{"formula": "LaBi₃Se₆", "sg": "P2₁/m", "case": "Se interstitial", "xc": "r2SCAN+rVV10 with HSE06 band edges", "remark": "further charges may be stable", "charge-state transition level (-2/0) referenced to the VBM [eV]": 1.17, "charge-state transition level (-2/0) under the CBM [eV]": 0.40}
{"formula": "monoclinic zirconia", "sg": "P2₁/c", "case": "vacancy on the O sublattice neighboring a Ca dopant on a Zr site", "xc": "r2SCAN", "charge-state transition level (-1/0) referenced to the VBM [eV]": 3.43, "charge-state transition level (-2/-1) referenced to the VBM [eV]": 4.11}
{"formula": "Sc₃AgAu₂", "sg": "P4/mmm", "case": "neutral vacancy on the Ag sublattice, Ag-rich", "xc": "r2SCAN", "defect formation enthalpy ΔH_f [eV]": 1.3}
{"formula": "KBiS2", "sg": "R-3m", "case": "K on Bi's site", "xc": "r2SCAN+rVV10 with HSE06 band edges", "remark": "further charges may be stable", "charge-state transition level (-2/-1) referenced to the VBM [eV]": 0.23, "charge-state transition level (-2/-1) under the CBM [eV]": 1.91}
{"formula": "β-Si3N4", "sg": "P63/m", "case": "interstitial H", "xc": "r2SCAN", "metastable charge-state transition level (0/+1) referenced to the VBM [eV]": 3.14, "metastable charge-state transition level (-1/0) referenced to the VBM [eV]": 2.21}
{"formula": "SrNiF₆", "sg": "R3̄m", "case": "Nd dopant on a Sr site", "xc": "HSE06", "remark": "further charges may be stable; 4f levels left out", "charge-state transition level (0/+1) referenced to the VBM [eV]": 2.34, "charge-state transition level (0/+1) under the CBM [eV]": 1.60}
{"formula": "chromatite (calcium chromate)", "case": "(101) face, outermost layer O, subsurface Cr, O and 2 O, from the bulk band edges", "xc": "r2SCAN", "ionization potential [eV]": 9.2}
{"formula": "In₂Se₂S", "sg": "I4₁md", "case": "S interstitial", "xc": "r2SCAN+rVV10 with HSE06 band edges", "0–0 transition energy for hole capture starting from charge state -2 [eV]": 1.52, "reorganisation energy λ for hole capture by a centre of charge -2 [eV]": 0.66, "mean energy of the phonons coupled to hole capture by a centre of charge -2 [meV]": 11, "lower-bound Huang-Rhys factor for capture of a hole by the defect with charge -2": 58.6, "classical barrier for nonradiative hole capture in charge state -2 [eV]": 0.28, "free-to-bound emission peak (radiative hole capture, initial q = -2) [eV]": 0.86}
{"formula": "La₃Pd₄Zn₄", "sg": "Immm", "case": "neutral vacancy on the Zn sublattice, Zn-rich", "xc": "r2SCAN", "defect formation enthalpy ΔH_f [eV]": 1.2}
{"formula": "orthorhombic perovskite potassium calcium fluoride", "case": "K interstitial", "xc": "r2SCAN with HSE06 band edges", "remark": "further charges may be stable", "unpaired electron number in the q = +1 state": 0.00, "unpaired electron number in the q = 0 state": 1}
{"formula": "(101̄0)-oriented Pr₄NS₃Cl₃ surface", "sg": "P6₃mc", "case": "outermost layer S, subsurface 2 Cl", "xc": "r2SCAN", "outward relaxation of surface S atoms relative to the slab center [Å]": 0.01}
{"formula": "BaCaMgSbP", "sg": "Cmc2₁", "case": "La dopant on a Ca site, in the growth that favours it most", "xc": "r2SCAN+rVV10 with HSE06 band edges", "formation energy at the VBM for charge state +1 [eV]": -0.60, "formation energy at the VBM for charge state 0 [eV]": 0.68}